First-principles data

With PBE+U, we obtain for europium rhodium thallium silicide (EuRhTl<sub>2</sub>Si<sub>2</sub>) [Imma] a net magnetic moment μ of 1.23 μB per atom.

Calculations on silver manganese niobium oxide (AgMnNbO<sub>4</sub>) [P4<sub>1</sub>22] with PBE+U yield a net magnetic moment μ of 0.00 μB per atom.

With PBE, we obtain for antiperovskite InSm3N (-0.75% uniaxial strain along [001]) a net magnetic moment μ of 3.44 μB per atom.

Calculations on vanadium tin sulfide (VSnS<sub>4</sub>) [Cmmm] (3 GPa) with r²SCAN yield a net magnetic moment μ of 0.18 μB per atom.